Simulation summary

According to r2SCAN meta-GGA, Fe substituting for Si (site 2 of 4) in Sn4Si4C5Ge3 in P1 (1 in 8) has a ΔE_sub of 0.90 eV.